Computed values

AgCa<sub>6</sub>Pt<sub>5</sub>, film, in (010) orientation,, parent-cubic {110} orientation, thickness of about 7 Å, with replacement of the outermost calcium by magnesium
functional: hybrid DFT (HSE06)
remark: doubtful
density of states N(E) averaged over approximately E<sub>F</sub> ± 0.2 eV: 0.295 states/eV per atom

As<sub>3</sub>Ga<sub>3</sub>InP (No. 1)
functional: hybrid DFT (HSE06)
atomic volume: 23.6 Å^3/atom

AgCuSn (F-43m), (110) surface, 4.3 Å film
functional: optB86b-vdW
density of states N(E) averaged over approximately E<sub>F</sub> ± 0.2 eV: 0.704 states/eV per atom

Ca<sub>2</sub>GeS<sub>4</sub>(010) surface (No. 70), t<sub>film</sub> = 12.1 Å
functional: hybrid DFT (HSE06)
ionisation energy: 6.77 eV